DFT results

* amorphous InGaZnO4, In atom (bonded to 6 O; to 5 O without the defect; 3.12 Å from the defect) at interstitial H (charge -1; as a hydroxyl; nearest metals Zn at 2.2 Å, Ga at 2.2 Å, Ga at 2.6 Å, Zn at 2.8 Å and In at 3.1 Å): LAK on r2SCAN geometries (remark: such values missed their lab check, which had only other elements; a learned potential made the glass; metals trap two of the electrons, and in HSE06 such forms are almost never as stable as charge +1; includes a lasting rearrangement of the glass) quadrupole coupling C_Q of ¹¹⁵In -338 MHz